Calculated properties

Q: What does r2SCAN+U give for CaVF5 (No. 14)?
A: The magnetization M is 0.0 μB/atom.

Q: What does r2SCAN give for Sc3ZnIn2 (No. 123)?
A: The magnetization M is 0.0 μB/atom.

Q: What does r2SCAN+rVV10 give for La8PdAs3Te4 (No. 166)?
A: The magnetization M is 0.1 μB/atom.

Q: What does r2SCAN+U+rVV10 give for RbSnVCl6 (No. 149)?
A: The magnetization M is 0.2 μB/atom.

Q: What does r2SCAN give for LaY2MgCo (No. 123)?
A: The magnetization M is 0.1 μB/atom.

Task: estimate the r2SCAN result for Tl2Rh2PuO6 (No. 12).
Answer: magnetization M 0.0 μB/atom

Q: What does r2SCAN+rVV10 give for CsNaTcI6 (No. 149)?
A: The magnetization M is 0.0 μB/atom.

Task: estimate the r2SCAN result for Ti4Cu3Ga (R-3m).
Answer: magnetization M 0.4 μB/atom

Task: estimate the r2SCAN result for Ti6NbSn (No. 38).
Answer: magnetization M 0.0 μB/atom

Task: estimate the r2SCAN result for Pd3Cu (No. 194).
Answer: magnetization M 0.1 μB/atom

Q: What does r2SCAN give for Fe5Sb2 (No. 72)?
A: The magnetization M is 1.9 μB/atom.

Q: What does r2SCAN+rVV10 give for PbPdPaSe3 (No. 11)?
A: The magnetization M is 0.0 μB/atom.

Task: estimate the r2SCAN+rVV10 result for Fr6I2Cl3 (C2/m).
Answer: magnetization M 0.1 μB/atom

Task: estimate the r2SCAN+U+rVV10 result for MgMn5I12 (No. 12).
Answer: magnetization M 0.3 μB/atom

Task: estimate the r2SCAN result for RhPd14In (No. 38).
Answer: magnetization M 0.3 μB/atom

Task: estimate the r2SCAN+U result for LuCrF6 (No. 225).
Answer: magnetization M 0.0 μB/atom

Q: What does r2SCAN+rVV10 give for Ca2PdSb (P21/m)?
A: The magnetization M is 0.1 μB/atom.

Task: estimate the r2SCAN result for AgCuSbO4 (No. 74).
Answer: magnetization M 0.1 μB/atom

Task: estimate the r2SCAN result for TiNbAuGa (Pmmm).
Answer: magnetization M 0.0 μB/atom

Q: What does r2SCAN give for La5Au2Sb (I4/mcm)?
A: The magnetization M is 0.1 μB/atom.

Q: What does r2SCAN give for Ti4Co3Ni (No. 166)?
A: The magnetization M is 0.2 μB/atom.

Task: estimate the r2SCAN result for Rb(O2)2 (No. 64).
Answer: magnetization M 0.6 μB/atom

Task: estimate the r2SCAN result for La2NiIr3P4 (P-4m2).
Answer: magnetization M 0.1 μB/atom

Q: What does r2SCAN give for Nb2Fe3Ge (No. 166)?
A: The magnetization M is 0.0 μB/atom.